Computed values

Compound, Symmetry, Method, Remark, Net magnetic moment [μB/atom]
Mn2FeAl8, Cmcm, r2SCAN, -, 0.2
AcFeNiGe2, "I-4m2, No. 119", r2SCAN, -, 0.0
MoMn3AlAs4, Cmc21, r2SCAN+rVV10, the magnetic order is undecided, 0.0
Cu20Zn3Be7O40, "P3m1, No. 156", r2SCAN, -, 0.1
MnFeIn2O6, "Pnma, No. 62", r2SCAN+U, -, 0.0
ZnInMoO4, "Imma, No. 74", r2SCAN+U, -, 0.0
Mn5Co2Al, "P4/mmm, No. 123", r2SCAN, -, 1.7
Ti3BiN, "Pm-3m, No. 221", r2SCAN, -, 0.7
CrFeP, "P-62m, No. 189", r2SCAN, -, 0.0
Th2COSe, "P3m1, No. 156", r2SCAN, -, 0.0
Ni2Mo3O8, "P6_3mc, No. 186", r2SCAN+U+rVV10, the magnetic order is undecided, 0.3
NiB4N4, Pmm2, r2SCAN, the magnetic order is undecided, 0.1